Simulation summary

a-SiO<sub>2</sub> (4.1 OH/nm²), band of the rock of CH3 bonded to Si (mixed with the antisymmetric Si-C stretch of CH3 bonded to Si; the 3rd highest in wavenumber of 3 such; one mode per cell) at the reacting site after the step O-H* + SiMe3(NEt2) → O-SiMe2(NEt2)* + CH4, A<sub>cell</sub> = 1.5 nm² | GGA-PBEsol (remark: such values missed their lab check in r2SCAN+rVV10; one small patch, and a learned potential made the glass; the product may have lower forms) | harmonic frequency: 666 cm^-1